First-principles data

* ordered ScTe0.5Se0.5 (space group P3m1): PBE+D3(BJ) lattice constant a 3.844 Å, lattice constant c 22.37 Å, density 5.159 g/cm³, mean distance to the nearest neighbour 2.769 Å, shortest distance from Se to its first shell of neighbours 2.608 Å, longest distance from Se to its first shell of neighbours 2.813 Å
* ordered TiGa0.5Al0.5 (space group Pmmm), (001) biaxial strain, ε = -1%: DFT (PBE) lattice constant a 2.796 Å, lattice constant b 3.990 Å, lattice constant c 5.673 Å, density 5.049 g/cm³, mean distance to the nearest neighbour 2.796 Å, shortest distance from Ga to its first shell of neighbours 2.796 Å